{"compound": "hydroxylated (101) face of α-cristobalite SiO2 with 4.9 OH nm⁻² present as single silanols", "system": "band of the Si-O stretch of O bonded to Hf and Si (mixed with the bend of OH bonded to Hf and Si; one mode per cell) at the reacting site after the step O-HfCl2(OH)* + H2O → O-HfCl(OH)2* + HCl (earlier: HfCl4 binds at O-H and loses Cl as HCl, then H2O replaces the grafted group's Cl with OH, releasing HCl), 1.6 nm² cell", "method": "PBEsol", "remark": "such values missed their lab check in r2SCAN+rVV10; the product may have lower forms", "harmonic wavenumber [cm-1]": 974}